LAK on r2SCAN geometries predicts that an O atom (bonded to 2 Ga and 1 Zn; 2.47 Å from the defect) at interstitial H (charge +1; as a hydroxyl; nearest metals Ga at 2.3 Å, Zn at 2.6 Å, In at 2.6 Å, Zn at 3.1 Å and Zn at 3.4 Å) in a-InGaZnO4 (low density, 5.24 g/cc) (remark: such values missed their lab check; a learned potential made the glass) has a ¹⁷O quadrupolar coupling constant C_Q of 3.82 MHz.